Simulation summary

NaRbS (P42/mmc)
functional: PET-OMAD-S (machine-learned potential)
remark: doubtful: the cell is unstable against strain in DFT
elastic constant C11: 33.30 GPa
elastic constant C12: 20.69 GPa
elastic constant C13: 12.65 GPa
elastic constant C33: 37.78 GPa
elastic constant C44: -5.88 GPa

KTlIn2F4 (Pm)
functional: r2SCAN
density: 5.756 g cm⁻³
⟨d_NN⟩: 2.376 Å
lattice constant a: 5.785 Å
unit cell dimension b: 4.697 Å
length of lattice vector c: 5.840 Å
cell angle beta (conventional cell): 93.46 degrees

NaLiAg2HfS4 (P-42m)
functional: SCAN
average volume per atom: 24.2 Å³/atom

BaPdInAl (R3m)
functional: PBEsol
density: 6.091 g cm⁻³
⟨d_NN⟩: 2.861 Å
lattice constant a: 4.441 Å
length of lattice vector c: 18.46 Å
average nearest-neighbor distance at the 6-coordinate In site: 2.816 Å

AgAl2S3I (Cm)
functional: mTASK
computed minimum direct energy gap: 3.965 eV

CaZnGeH (P4/nmm)
functional: SCAN
near-Fermi-level density of states (DOS, window half-width ≈ 0.2 eV): 0.265 states/eV per atom

Cd4Al2PNO4 (Cm)
functional: r2SCAN+D3(BJ)
remark: doubtful
one-third of the trace of the high-frequency dielectric tensor: 5.902
static refractive index n(0) averaged over directions: 2.429

Mg2NiAg (Fm-3m)
functional: BEEF-vdW
average volume per atom: 16.7 Å³/atom

CaC2N2Se2 (C2/c)
functional: PET-OMat-S (machine-learned potential)
formation energy per atom: -0.33 eV atom⁻¹

V2AlC (vanadium aluminum carbide) (R-3m)
functional: r2SCAN
near-Fermi-level density of states (DOS, window half-width ≈ 0.2 eV): 0.859 states/eV per atom
average electron speed at the Fermi level: 2.480 10⁵ m/s

Al2SSe2 (I41md)
functional: PET-OMAD-S+D3(BJ) (machine-learned potential)
bulk modulus B: 30 GPa

SrCaMgAsBi (Cmc21)
functional: PET-OMAD-S (machine-learned potential)
average volume per atom: 29.6 Å³/atom

RbK2LaCl6 (R3)
functional: MACE-MPA-0 (machine-learned potential)
elastic constant C44: 4.81 GPa
Poisson's ratio from the Hill-averaged bulk and shear moduli: 0.349
speed of sound (longitudinal, polycrystalline): 2.760 km s⁻¹
v_t (polycrystal): 1.331 km s⁻¹
θ_D^el: 133.1 K

ZrGeO4 (zirconium germanate) (I-4m2), in the ZrSnO4 lattice
functional: HSE06
computed minimum direct energy gap: 4.022 eV

Sc5AgS8 (F-43m)
functional: B1WC
computed minimum direct energy gap: 2.431 eV

NbAu4 (C2/m)
functional: SevenNet-l3i5 (machine-learned potential)
polycrystalline shear modulus in the Voigt-Reuss-Hill approximation: 15.34 GPa
VRH-averaged elastic modulus E: 44.51 GPa
maximum zone-centre phonon frequency ω_max of the modelled cell: 141.1 1/cm
Poisson's ratio from the Hill-averaged bulk and shear moduli: 0.450
speed of sound (longitudinal, polycrystalline): 3.227 km s⁻¹
v_t (polycrystal): 0.969 km s⁻¹

Ba2Ag (P-3m1)
functional: HISS+SOC
near-Fermi-level density of states (DOS, window half-width ≈ 0.2 eV): 0.960 states/eV per atom
average electron speed at the Fermi level: 3.843 10⁵ m/s

NaIrSe2 (R-3m)
functional: WC
average electron effective mass: 0.27 m_0

TlInCl2F4 (C2/m)
functional: r2SCAN
lowest zone-centre optic mode frequency (negative when imaginary): 61.93 1/cm
one-third of the trace of the high-frequency dielectric tensor: 3.131
static refractive index n(0) averaged over directions: 1.770

NaGeO6I (P312)
functional: PBEsol
lowest zone-centre optic mode frequency (negative when imaginary): 147.2 1/cm
one-third of the trace of the high-frequency dielectric tensor: 3.333
static refractive index n(0) averaged over directions: 1.826
birefringence Δn (n_e − n_o): -0.317

ZrPdIn2 (P4/mmm)
functional: r2SCAN
ρλ figure of merit for basal-plane transport: 14.93 10⁻¹⁶ Ω m²
c-axis resistivity–mean free path product: 14.52 10⁻¹⁶ Ω m²

Cu4TiTe2S2 (Fmm2)
functional: HSE06
density: 5.456 g cm⁻³
⟨d_NN⟩: 2.403 Å
lattice constant a: 7.947 Å
unit cell dimension b: 8.270 Å
length of lattice vector c: 11.51 Å
mean S–neighbor distance (5 nearest neighbors): 2.372 Å

NiCoO2 (R-3m)
functional: LDA
computed bandgap energy: 0.00 eV

NbTaV (Imma), sheared by +1.5% between the [100] and [001] axes
functional: r2SCAN
remark: without LO-TO splitting
top zone-centre optical mode: 330 1/cm

KYIn2Br6 (R3)
functional: PBEsol
lowest zone-centre optic mode frequency (negative when imaginary): 34.11 1/cm
one-third of the trace of the high-frequency dielectric tensor: 3.878
static refractive index n(0) averaged over directions: 1.969
birefringence Δn (n_e − n_o): -0.053

orthorhombic ZnSiN2 (Pna21), +0.5% biaxial strain in the (001) plane
functional: PBEsol
average volume per atom: 10.3 Å³/atom

ordered Sn1.5Ge0.5CPb (R3m)
functional: PET-MAD-S 1.6 (machine-learned potential)
formation energy per atom: 0.73 eV atom⁻¹

ordered Hf0.5Zr0.5Pb2 (P-1)
functional: PBEsol
average volume per atom: 24.5 Å³/atom

IrAg2CuAl4 (P3m1), [11-20] axis strained by +1.6%, remaining dimensions unchanged
functional: HSE06
computed bandgap energy: 0.00 eV

MgAlB4 (Immm)
functional: MVS
near-Fermi-level density of states (DOS, window half-width ≈ 0.2 eV): 0.120 states/eV per atom

CaZnGe (F-43m)
functional: HSE06
formation energy per atom: -0.35 eV atom⁻¹

W5Pt (Cmmm)
functional: RPA@r2SCAN
remark: doubtful: it includes the strain energy of another functional's geometry
formation energy per atom: 0.13 eV atom⁻¹